Computed values

amorphous InGaZnO4 cooled from the melt at 270 K/ps, H atom (neighbours Zn at 1.71 Å (which has 3 O), Zn at 1.85 Å (4 O); nearest O at 2.50 and 2.57 Å) with the most spin in its sphere at interstitial H (charge 0; as H on metal; nearest metals Zn at 1.7 Å, Zn at 1.9 Å, In at 2.7 Å, Ga at 2.9 Å and Ga at 3.1 Å) by r2SCAN meta-GGA (remark: a learned potential made the glass; the structure isn't a minimum in HSE06; this form is never the stable one in HSE06) → net s spin on the atom (in its PAW sphere) 0.164 electrons